Calculated properties

With DFT (r2SCAN), we obtain for an O atom (bonded to 1 In, 1 Ga and 1 Zn; 3.37 Å from the defect) at interstitial H (charge -1; as H on metal; nearest metals Zn at 1.6 Å, Ga at 1.9 Å, Zn at 2.7 Å, Zn at 3.0 Å and Zn at 3.6 Å) in InGaZnO4 (amorphous) (remark: such values missed their lab check; a learned potential made the glass; usually not the lowest form at this charge) a nuclear quadrupole coupling constant C_Q of ¹⁷O of 4.14 MHz and an electric field gradient asymmetry parameter of 0.37.
Calculations on wurtzite-type GaN with strontium substituted on 25% and germanium on 25% of the cation sites (0 GPa, Ga24Sr12Ge12N48 quasirandom supercell, single configuration) with DFT (r2SCAN) (remark: not checked against measurements; the gap is narrow, which makes responses unsure) yield a k_t² of 2.1 %.
Calculations on layered hexagonal Al0.75Sc0.25N doped with 12.5 cat% In, held flat (0 GPa, Al30Sc12In6N48 quasirandom supercell, single configuration) with HSE06 on r2SCAN+rVV10 geometries (remark: not checked against measurements) yield a relative energy with respect to the wurtzite phase of 157.6 meV per formula unit.
Calculations on gaseous IrI3 (name: iridium triiodide) with PBE0-D3(BJ)//ωB97X-D3(BJ) (remark: not checked against measurements; a ground state's spin is unsure; probably a little low, as the bonds to iodine come out too short) yield a vertical electron affinity of 2.75 eV and a vertical electron detachment energy of the anion of 3.32 eV.
Calculations on the 180° domain wall on (10-10) in wurtzite ZnO (the zigzag inversion boundary IDB*, at +4% biaxial strain across the polar axis) with r2SCAN+rVV10 (remark: this method missed its lab check) yield an expansion normal to the domain wall of 5 pm.
Calculations on polar orthorhombic (Pca21) HfO2 with Al on 12.5% of the cation sites, Ge on 6.25% of the cation sites and compensating vacancies on 3.12% of the O sites (stress-free, one quasi-random Hf26Al4Ge2O62 cell, single domain, axis 1 the long one and 3 along the polarization as counted from fluorite) with DFT (r2SCAN) (remark: not checked against measurements; the polar phase is strongly distorted) yield a piezoelectric constant e33 of -1.01 C m⁻², a piezoelectric constant e31 of -1.44 C m⁻², a piezoelectric constant e32 of -1.06 C m⁻², a piezoelectric constant e15 of -0.40 C m⁻² and a piezoelectric constant e24 of 0.27 C m⁻².
Calculations on the aqueous cleavage of the Si-O bond of SiF3-OSi(CH3)3 (a cluster model of a silylated oxide or low-k film) by water (helped by H3PO4) (3 additional explicit water molecules, 1 M etchant, associative mechanism) with LC-ωPBE-D3(BJ)/SMD//B3LYP-D4 (remark: this method missed its lab check; the change with temperature is unreliable) yield a log10 of the Eyring rate constant per bond (s⁻¹) at 80 °C and 1 M etchant of 2.4 and a log10 of the Eyring rate constant per bond (s⁻¹) at 160 °C and 1 M etchant of 2.2.
Calculations on the reaction SiH3* + H* → SiH2* + H2(g) (elimination from an adsorbed fragment; the group's H leaves with the other site's H) at neighbouring atoms of two dimers in one row (Ge-SiH3 and Ge-H) on otherwise H-passivated Ge(001)-2×1 surface (in-plane supercell area 2.56 nm²) with transition-state theory on HSE06-D3(BJ)//r2SCAN+rVV10 with a ωB97M-V cluster correction (remark: not checked against measurements; may be too high, as the path was followed without spin) yield a base-10 logarithm of the barrier-crossing rate constant in s⁻¹ at 300 °C of -9.2, a base-10 logarithm of the barrier-crossing rate constant in s⁻¹ at 400 °C of -5.8 and a base-10 logarithm of the barrier-crossing rate constant in s⁻¹ at 500 °C of -3.3.